Computed values

According to r2SCAN+rVV10, hexagonal WC(10-10)/rock-salt KH(100) has a shortest distance across the interface of 3.32 Å and a dipole potential step across the interface of 1.69 eV.